DFT results

Crystal & Symmetry & Case & Method & Result \\
\hline
monoclinic BaSiAs$_2$ & C2/c, monoclinic & - & r²SCAN & net magnetization 0.0 Bohr magnetons per atom \\
Lu2MgO4 & Fd-3m & - & r²SCAN & heat of formation -3.5 eV atom⁻¹ \\
tetragonal BaCuN & I4/mmm, tetragonal & (110) surface plane & r2SCAN+rVV10 & E$_{surf}$ 0.8 J m⁻² \\
monoclinic ZnCr$_2$O$_7$ & C2, monoclinic & - & r2SCAN+U & ρ 3.43 g cm⁻³; energy relative to competing phases 24 meV per atom \\